First-principles data

one additional F atom incorporated in an amorphous TaN matrix, mean over cells, most stable site half filled in equilibrium with ideal F2 gas
functional: PBEsol on rescaled r2SCAN geometries
remark: not checked against measurements; a learned potential made the glass
log10 of the gas pressure in bar (25 °C): -115.4
log10 of the gas pressure in bar (100 °C): -90.4
log10 of the gas pressure in bar (400 °C): -46.4